## tetragonal PtNi5 (P4/mmm), same cell size and shape as CoNi5
EAM (force field) results
remark: without LO-TO splitting
highest Γ-point phonon frequency: 329 cm⁻¹

## Zr3Pt (Pm-3n)
DFT-HSE06 results
remark: without LO-TO splitting
highest Γ-point phonon frequency: 232 cm⁻¹